{"formula": "adsorbed SiCl on the (110) surface of molybdenum", "case": "1.12 nm² surface supercell", "xc": "r2SCAN+rVV10//rev-vdW-DF2", "average formation energy ΔE_form per adsorbed species at 3.6 adsorbates/nm², with gaseous SiH₄, HCl and H₂ as references [eV]": -2.66, "average formation energy ΔE_form per adsorbed species at 5.3 adsorbates/nm², with gaseous SiH₄, HCl and H₂ as references [eV]": -2.64, "average formation energy ΔE_form per adsorbed species at 7.1 adsorbates/nm², with gaseous SiH₄, HCl and H₂ as references [eV]": -2.62, "average formation energy ΔE_form per adsorbed species at 8.9 adsorbates/nm², with gaseous SiH₄, HCl and H₂ as references [eV]": -2.41, "average formation energy ΔE_form per adsorbed species at 10.7 adsorbates/nm², with gaseous SiH₄, HCl and H₂ as references [eV]": -2.25}
{"formula": "an adlayer of NH on Si-terminated IrSi(011) (axes b < a < c)", "case": "1.57 nm² cell", "xc": "r2SCAN+rVV10//rev-vdW-DF2", "remark": "not checked against measurements", "mean reaction energy per adsorbate for forming the adlayer from NH₃(g) and H₂(g), at 0.6 nm⁻² [eV]": 0.40}